Simulation summary

According to GAM, Y replacing Ti in NiAs-type TiSe (space group P63/mmc, #194) (1 in every 18 substituted) has a substitutional energy of -0.42 eV.

According to r2SCAN+rVV10+SOC, the (100) surface of HfAg3 (space group P4/nmm) (9.6 Å film) has a computed bandgap energy of 0.00 eV.

At the DFT (r2SCAN) level, a neutral vacancy on the W sublattice in Hf2Ta2WC5 (space group R-3m, #166) (40-atom supercell) shows a near-Fermi-level density of states (DOS, window half-width ≈ 0.4 eV) of 0.246 states/eV per atom.

At the r2SCAN-L level, TaWSi (space group P-62m) shows an E_form of -0.37 eV atom⁻¹.

According to MS0, SrSnS3 (space group R-3, #148) has an effective mass of electrons of 0.37 m_e.

According to r2SCAN+rVV10+SOC, Si replacing N (site 1 of 3) in Ba5CrN5 (space group C2/m, #12) (1 in every 20 substituted) has a substitutional energy of 2.64 eV.

At the vdW-DF2 level, a neutral vacancy on the Ca sublattice in matlockite-type CaHCl (48-atom supercell, referenced to the pure elements) (remark: doubtful: it includes the strain energy of another functional's geometry) shows a formation enthalpy of 8.16 eV.

According to optB88-vdW, LaCuSTe (space group P21/c, #14) (remark: doubtful: it includes the strain energy of another functional's geometry) has an E_form of -1.41 eV atom⁻¹.